Formula	Space group	Theory	Result
rhombohedral MoLiK2Cl6	R-3m	r²SCAN+U+rVV10	Vzz(Li) 0.026 ×10²¹ V/m²; η of the EFG at Li 0.00; magnitude of CQ(Li) 0.026 MHz; highest Li NQR frequency 0.013 MHz
monoclinic Hg3As2O8	P2_1/c	r²SCAN shifted to the HSE06 gap	589 nm refractive index along an indicatrix axis inclined at 21° to a 2.00; nb(589 nm) 2.05; refractive index n for 589 nm light polarised at 11° to the c axis 2.07